DFT results

With DFT (r2SCAN), we obtain for ZrVNbSb (I4/mmm) a crystal density of 7.880 g cm⁻³, an average distance from each atom to its closest neighbor of 2.895 Å, a lattice parameter a of 4.998 Å, a lattice parameter c of 12.04 Å and a mean distance between the vanadium site and the 10 closest atoms of 2.938 Å.

In experiments on GaAsO4 (P3121), the formation enthalpy is -240.6 kcal/mol (298 K). Calculations on GaAsO4 (P21/c) with DFT (r2SCAN) yield a formation energy of -1.67 eV atom⁻¹.